DFT results

formula & symmetry & method & result \\
\hline
BaMo2O3(PO4)(P2O7) & Cc & r2SCAN+U and HSE06 & stiffness matrix element C46 -11.4 GPa \\
SnP2Se3S3 & #146 & r2SCAN+rVV10 and r2SCAN & stiffness matrix element C15 2.5 GPa \\